With DFT (r2SCAN), we obtain for HfGeS (space group P4/nmm, tetragonal) a Bader partial charge averaged over Hf sites of 1.88 e, a Bader partial charge averaged over Ge sites of -0.64 e and a Bader partial charge averaged over S sites of -1.25 e.
Calculations on MgBeS$_2$ (space group Cm, monoclinic) with DFT (r2SCAN) yield a Bader partial charge averaged over Mg sites of 1.67 e, a Bader partial charge averaged over Be sites of 1.68 e and a Bader partial charge averaged over S sites of -1.67 e.
Calculations on Sc$_4$RuBi (space group C2/c, monoclinic) with DFT (r2SCAN) yield a Bader partial charge averaged over Sc sites of 1.25 e, a Bader partial charge averaged over Ru sites of -2.93 e and a Bader partial charge averaged over Bi sites of -2.07 e.
With DFT (r2SCAN), we obtain for La$_2$AgSn$_8$ (space group P4/mmm, tetragonal) a Bader partial charge averaged over La sites of 1.34 e, a Bader partial charge averaged over Ag sites of -0.29 e and a Bader partial charge averaged over Sn sites of -0.30 e.
With DFT (r2SCAN), we obtain for LiAmF$_4$ (space group I4$_1$/a, tetragonal) a Bader partial charge averaged over Li sites of 0.92 e, a Bader partial charge averaged over Am sites of 2.33 e and a Bader partial charge averaged over F sites of -0.81 e.
Calculations on SrBi$_4$Si$_3$O$_{13}$ (space group P6$_3$, hexagonal) with DFT (r2SCAN) yield a Bader partial charge averaged over Sr sites of 1.66 e, a Bader partial charge averaged over Bi sites of 2.03 e, a Bader partial charge averaged over Si sites of 3.30 e and a Bader partial charge averaged over O sites of -1.51 e.
Calculations on ErTi2Ga4 (space group I4/mmm) with DFT (r2SCAN) yield a Bader partial charge averaged over Er sites of 1.49 e, a Bader partial charge averaged over Ti sites of 1.04 e and a Bader partial charge averaged over Ga sites of -0.89 e.
With DFT (r2SCAN), we obtain for Y$_3$AgGa (space group Cmcm, orthorhombic) a Bader partial charge averaged over Y sites of 1.22 e, a Bader partial charge averaged over Ag sites of -1.57 e and a Bader partial charge averaged over Ga sites of -1.84 e.
With DFT (r2SCAN), we obtain for Ni$_2$RuIr (space group I$\bar{4}$m2, tetragonal) a Bader partial charge averaged over Ni sites of 0.14 e, a Bader partial charge averaged over Ru sites of 0.14 e and a Bader partial charge averaged over Ir sites of -0.42 e.
Calculations on BaCeAg$_2$Cl$_8$ (space group P$\bar{1}$, triclinic) with r2SCAN+rVV10 yield a Bader partial charge averaged over Ag sites of 0.67 e, a Bader partial charge averaged over Ba sites of 1.62 e, a Bader partial charge averaged over Ce sites of 2.22 e and a Bader partial charge averaged over Cl sites of -0.65 e.
Calculations on Ag$_2$AlBS$_4$ (space group I$\bar{4}$, tetragonal) with DFT (r2SCAN) yield a Bader partial charge averaged over Ag sites of 0.44 e, a Bader partial charge averaged over Al sites of 2.34 e, a Bader partial charge averaged over B sites of 1.64 e and a Bader partial charge averaged over S sites of -1.22 e.
Calculations on MnGe$_2$F$_6$ (space group C2/c, monoclinic) with r2SCAN+U yield a Bader partial charge averaged over Mn sites of 1.67 e, a Bader partial charge averaged over Ge sites of 1.52 e and a Bader partial charge averaged over F sites of -0.79 e.
With DFT (r2SCAN), we obtain for CaLaRh$_4$Ge$_4$ (space group P4/mmm, tetragonal) a Bader partial charge averaged over Ca sites of 1.43 e, a Bader partial charge averaged over La sites of 1.58 e, a Bader partial charge averaged over Rh sites of -0.64 e and a Bader partial charge averaged over Ge sites of -0.12 e.
With r2SCAN+U, we obtain for Fe$_3$CrSn$_2$(PO$_4$)$_6$ (space group R3, rhombohedral) a Bader partial charge averaged over Fe sites of 2.05 e, a Bader partial charge averaged over Cr sites of 2.02 e, a Bader partial charge averaged over Sn sites of 2.11 e, a Bader partial charge averaged over P sites of 3.90 e and a Bader partial charge averaged over O sites of -1.49 e.
Calculations on K$_2$PdBr$_4$ (space group P4/mmm, tetragonal) with r2SCAN+rVV10 yield a Bader partial charge averaged over K sites of 0.85 e, a Bader partial charge averaged over Pd sites of 0.44 e and a Bader partial charge averaged over Br sites of -0.53 e.
With DFT (r2SCAN), we obtain for K2BiMoO4(PO4) (space group Ibca) a Bader partial charge averaged over K sites of 0.89 e, a Bader partial charge averaged over Bi sites of 2.15 e, a Bader partial charge averaged over Mo sites of 2.69 e, a Bader partial charge averaged over P sites of 3.86 e and a Bader partial charge averaged over O sites of -1.31 e.
Calculations on C$_6$H$_6$AgNO$_4$ (space group P2$_1$/c, monoclinic) with r2SCAN+rVV10 yield a Bader partial charge averaged over Ag sites of 0.65 e, a Bader partial charge averaged over C sites of 0.43 e, a Bader partial charge averaged over O sites of -1.08 e, a Bader partial charge averaged over N sites of -0.72 e and a Bader partial charge averaged over H sites of 0.30 e.
With r2SCAN+rVV10, we obtain for ordered KSbTe$_{1.5}$S$_{0.5}$ (space group P1, triclinic) a Bader partial charge averaged over K sites of 0.80 e, a Bader partial charge averaged over Sb sites of 0.71 e, a Bader partial charge averaged over Te sites of -0.67 e and a Bader partial charge averaged over S sites of -1.00 e.
With DFT (r2SCAN), we obtain for Mg$_2$IrAu (space group Fm$\bar{3}$m, cubic) a Bader partial charge averaged over Mg sites of 1.62 e, a Bader partial charge averaged over Ir sites of -1.83 e and a Bader partial charge averaged over Au sites of -1.42 e.
Calculations on NiNb$_2$O$_6$ (space group P4$_2$/mnm, tetragonal) with r2SCAN+U yield a Bader partial charge averaged over Ni sites of 1.40 e, a Bader partial charge averaged over Nb sites of 2.91 e and a Bader partial charge averaged over O sites of -1.20 e.
With DFT (r2SCAN), we obtain for ordered Ag$_7$In$_{0.5}$Al$_{0.5}$ (space group Amm2, orthorhombic) a Bader partial charge averaged over Ag sites of -0.08 e, a Bader partial charge averaged over In sites of 0.28 e and a Bader partial charge averaged over Al sites of 0.84 e.
With DFT (r2SCAN), we obtain for La12AlGe5 (space group Immm) a Bader partial charge averaged over La sites of 0.85 e, a Bader partial charge averaged over Al sites of -2.04 e and a Bader partial charge averaged over Ge sites of -1.62 e.
Calculations on Mn$_2$Ti$_3$S$_8$ (space group C2/m, monoclinic) with DFT (r2SCAN) yield a Bader partial charge averaged over Mn sites of 1.30 e, a Bader partial charge averaged over Ti sites of 1.86 e and a Bader partial charge averaged over S sites of -1.02 e.
Calculations on Fe$_5$Ni$_3$ (space group Fmmm, orthorhombic) with DFT (r2SCAN) yield a Bader partial charge averaged over Fe sites of 0.21 e and a Bader partial charge averaged over Ni sites of -0.36 e.
Calculations on V6NiPd (space group Pm-3) with DFT (r2SCAN) yield a Bader partial charge averaged over V sites of 0.56 e, a Bader partial charge averaged over Ni sites of -1.46 e and a Bader partial charge averaged over Pd sites of -1.89 e.
With DFT (r2SCAN), we obtain for Hf$_4$Ga$_3$ (space group P6/mmm, hexagonal) a Bader partial charge averaged over Hf sites of 0.68 e and a Bader partial charge averaged over Ga sites of -0.91 e.
With DFT (r2SCAN), we obtain for RbZn$_4$As$_3$ (space group P4/mmm, tetragonal) a Bader partial charge averaged over Rb sites of 0.80 e, a Bader partial charge averaged over Zn sites of 0.56 e and a Bader partial charge averaged over As sites of -1.02 e.
With DFT (r2SCAN), we obtain for CoIr$_5$Al$_6$ (space group Cmmm, orthorhombic) a Bader partial charge averaged over Co sites of -0.93 e, a Bader partial charge averaged over Ir sites of -2.51 e and a Bader partial charge averaged over Al sites of 2.25 e.
With r2SCAN+rVV10, we obtain for LiPb2GaCl6 (space group R3) a Bader partial charge averaged over Li sites of 0.92 e, a Bader partial charge averaged over Pb sites of 1.35 e, a Bader partial charge averaged over Ga sites of 0.73 e and a Bader partial charge averaged over Cl sites of -0.72 e.
Calculations on ErAsTe (space group Pnma, orthorhombic) with DFT (r2SCAN) yield a Bader partial charge averaged over Er sites of 1.73 e, a Bader partial charge averaged over As sites of -0.65 e and a Bader partial charge averaged over Te sites of -1.08 e.
With DFT (r2SCAN), we obtain for Ba2Rh3 (space group Cmce) a Bader partial charge averaged over Ba sites of 1.13 e and a Bader partial charge averaged over Rh sites of -0.75 e.
With r2SCAN+rVV10, we obtain for Cs$_2$Rb$_3$KH$_6$ (space group C2/m, monoclinic) a Bader partial charge averaged over Cs sites of 0.75 e, a Bader partial charge averaged over Rb sites of 0.77 e, a Bader partial charge averaged over K sites of 0.80 e and a Bader partial charge averaged over H sites of -0.77 e.